First-principles data

r2SCAN+rVV10//rev-vdW-DF2 predicts that the reaction Ru(hfac)2(CO)2* → Ru(CF3C(O)CC(CF3)O)(hfac)(CO)2* + H* on Ru(0001) precovered with 0.6 hfac per nm² (1.59 nm² cell, hfac: hexafluoroacetylacetonate) (remark: the same calculation in rev-vdW-DF2 missed its lab check on clean surfaces' barriers; any barrier to entering the layer is left out) has an Ea,app (from the gas-phase reactant) of -3.55 eV. r2SCAN+rVV10//rev-vdW-DF2 predicts that SiH4* → SiH3* + H* on Rh(111) already carrying 11.9 × 10¹⁴ F adatoms/cm² (A = 1.01 nm²) (remark: the same calculation in rev-vdW-DF2 missed its lab check on clean surfaces' barriers; the slab's lower magnetic state isn't used; the top lies below the separated reactants or products) has an Ea,app (from the gas-phase reactant) of -0.68 eV. optB88-vdW//rev-vdW-DF2 predicts that the reaction SiH2I2* → SiH2I* + I* on Si-terminated Mo3Si(110) precovered with 17.0 O per nm² (1.35 nm² cell) (remark: the same calculation in rev-vdW-DF2 missed its lab check on clean surfaces' barriers; the layer has a lower arrangement that the search missed; the surface itself rearranges; counts from the reactant's rearranged layer; the top may be too high, as its layer is in a higher form than the reactant's; the search may have missed a lower arrangement of the layer; may include a further rebuilding of the surface; any barrier to entering the layer is left out; only an estimate, as no saddle converged) has an Ea,app (from the gas-phase reactant) of -0.10 eV. RPBE//rev-vdW-DF2 gives the reaction AlH3(N(CH3)3)* → AlH2(N(CH3)3)* + H* on Al-terminated Al3Ta(110) precovered with 5.7 I per nm² (1.4 nm² cell) (remark: the layer rearranges into a higher form than its reference, and a lower one may exist; any barrier to entering the layer is left out) an Ea,app (from the gas-phase reactant) of 0.10 eV. rev-vdW-DF2 gives the reaction Cu(hfac)2* → Cu(CF3C(O)CC(CF3)O)(hfac)* + H* on Al-terminated θ-CuAl2(001) precovered with 1.6 CH3CH(CH2)CH3 per nm² (1.83 nm² cell, hfac: hexafluoroacetylacetonate) (remark: this method missed its lab check on clean surfaces' barriers; the layer has a lower arrangement that the search missed; the surface itself rearranges; the layer rearranges into a lower form than its reference) an Ea,app (from the gas-phase reactant) of -3.78 eV and a transition-state energy relative to that on the clean surface, both referenced to the gas phase of 0.14 eV. rev-vdW-DF2 predicts that the reaction Al(CH3CH(CH2)CH3)3* → Al(CH3CH(CH2)CH3)2* + CH3CH(CH2)CH3* on Al/Sc-terminated Al3Sc(111) precovered with 2.5 CH3CH(CH2)CH3 per nm² (A = 2.03 nm²) (remark: this method missed its lab check on clean surfaces' barriers; any barrier to entering the layer is left out) has an Ea,app (from the gas-phase reactant) of -0.88 eV. rev-vdW-DF2 gives the elementary step Si2Cl6* → SiCl2SiCl3* + Cl* on the Cl-precovered (8.1 per nm²) Si-terminated CoSi2(111) surface (A = 1.12 nm²) (remark: this method missed its lab check on clean surfaces' barriers; the saddle has no imaginary mode on a rigid slab; the surface itself rearranges; the layer rearranges into a higher form than its reference, and a lower one may exist; the saddle is mainly another motion than the bond's breaking) an Ea,app (from the gas-phase reactant) of 3.41 eV and a transition-state energy relative to that on the clean surface, both referenced to the gas phase of 3.05 eV. optB88-vdW//rev-vdW-DF2 predicts that the dissociation of adsorbed Al(C2H5)3 into adsorbed Al(C2H5)2 and C2H5 on the Al/Ni-terminated NiAl(110) surface already bearing 3.2 C2H5 per nm² (A = 0.94 nm²) (remark: the same calculation in rev-vdW-DF2 missed its lab check on clean surfaces' barriers; the saddle has no imaginary mode on a rigid slab; any barrier to entering the layer is left out) has an Ea,app (from the gas-phase reactant) of -0.88 eV. r2SCAN+rVV10//rev-vdW-DF2 gives the reaction Al(EtCp)(CH3)2* → Al(CH3)2* + (EtCp)* on Al/Ru-terminated RuAl(110) (remark: the same calculation in rev-vdW-DF2 missed its lab check; the slab's lower magnetic state isn't used; further bonds break past the saddle) an Ea,app (from the gas-phase reactant) of -3.32 eV. r2SCAN+rVV10//rev-vdW-DF2 gives SiHCl3(a) → SiHCl2(a) + Cl(a) on Si-terminated NbSi2(10-12) predosed to a coverage of 16.9 Nb atoms/nm² (A = 1.53 nm²) (remark: the same calculation in rev-vdW-DF2 missed its lab check on clean surfaces' barriers; the surface itself rearranges; counts from the reactant's rearranged layer; the layer is metastable; the path may rise further; only an estimate, as no saddle converged; a reactant or product has no intact minimum) an Ea,app (from the gas-phase reactant) of -0.85 eV. optB88-vdW//rev-vdW-DF2 gives the reaction MoCp(CO)2(NO)* → MoCp(CO)(NO)* + CO* on Mo(321) precovered with 10.8 H per nm² (1.67 nm² cell) (remark: the same calculation in rev-vdW-DF2 missed its lab check on clean surfaces' barriers) an Ea,app (from the gas-phase reactant) of -3.90 eV and a transition-state energy relative to that on the clean surface, both referenced to the gas phase of 1.68 eV. RPBE//rev-vdW-DF2 gives the reaction AlH2(EtCp)* → AlH(EtCp)* + H* on Al-terminated Ni2Al3(10-11) (remark: the top lies below the separated reactants or products) an Ea,app (from the gas-phase reactant) of -1.27 eV.